{"formula": "wurtzite zinc oxide", "sg": "P63mc, #186", "case": "erbium substituting for zinc, net charge +1 e", "xc": "r2SCAN meta-GGA", "distance of the erbium atom from its nominal lattice position [Å]": 0.09}
{"formula": "4H-silicon carbide", "case": "erbium substituting for carbon, 4H, C(k) site, q = +2, 1 unpaired e⁻, off-center Er", "xc": "r2SCAN meta-GGA", "distance of the erbium atom from its nominal lattice position [Å]": 0.99}
{"formula": "zinc-blende gallium arsenide", "case": "erbium substituting for gallium, electrically neutral", "xc": "r2SCAN meta-GGA", "distance of the erbium atom from its nominal lattice position [Å]": 0.00}